compound; case; theory; mean O-Zr bond length between it and the substrate before the kick [angstrom]; pre-kick O-H bond length in the group [angstrom]; net charge of the group from Bader analysis before the impulse [e]; net atomic charge from Bader analysis of the O atom about to be kicked [e]; avg. Bader charge (bonded Zr neighbors, pre-kick) [e]
hydroxylated m-ZrO2 (001) with bridging OH at 7.5 per nm²; recoil ejection of OH from the surface, 1.07 nm² cell, 0 K, initial velocity along the outward normal given to the whole OH unit, which is anchored by 2 O-Zr bonds and whose O sits 0.48 Å below the top atom; r²SCAN; 2.19; 0.96; -0.67; -1.32; 2.64